First-principles data

| formula | symmetry | theory | elastic Debye temperature [K] |
|---|---|---|---|
| InAu2SbBi2 | Cm, #8 | DFT-PBEsol | 106.9 |
| Sc3Cu3SeS5 | P31m | DFT-HSE06 | 366.8 |